Formula; Symmetry; Case; Functional; Remark; Result
silver bismuth antimonide Ag2BiSb; Pmma, no. 51; 1:1 superlattice; PET-OMAD-S (machine-learned potential); doubtful: it relaxed to a cell whose proportions differ from the given one's by over 8%; bulk modulus 72 GPa
calcium palladium tin silicide CaPd2SnSi; I4mm, no. 107; -; HSE; -; formation energy -0.79 eV/atom